DFT results

When C3H6S in P2_1/c is calculated with LDA, the calculated Eg is 1.7 eV.
When NaTlMnH6 in F-43m is calculated with HSE06 (remark: not the ground state), the calculated Eg is 1.6 eV.